Computed values

| Compound | Symmetry | Case | Method | Remark | Result |
|---|---|---|---|---|---|
| WMoSe3S | P-6m2 | holes | r²SCAN + SOC | The undoped crystal's own electrons and holes change the coefficient by 10 μV/K or more up to 10¹⁸ per cm³ at 600 K and up to 10¹⁹ at 900 K, and the second set's often at heavier doping and lower temperature too. Those values, of which some even have their sign reversed, hang on the gap, and on giving electrons and holes the same relaxation time. r2SCAN usually makes a gap too narrow. HSE06 gives these bands a gap of 0.79 eV | highest power factor over relaxation time (with a coefficient of at least 100 microvolt per K, 600 K) 11 ×10¹⁰ W/(m K² s) |
| molybdenum oxide MoO₃ | Pc, No. 7 | - | r²SCAN+rVV10 and r²SCAN | - | hole polaron mass 9.5 m_e |
| YBiO3 | R3c | Fe on Y's site | r²SCAN with HSE06 band edges | further charges may be stable | classical barrier to nonradiative capture (hole capture at charge -1) 0.42 eV |
| mercury nickel cobalt fluoride HgNiCoF₆ | P3̄1c, No. 163 | - | r²SCAN+U | - | field gradient Vzz (Hg) -1.29 ×10²¹ V/m²; field gradient's asymmetry (Hg) 0.00; quadrupole coupling size (Hg) 12.0 MHz; highest NQR line (Hg) 6.02 MHz; field gradient Vzz (Ni) 0.192 ×10²¹ V/m² |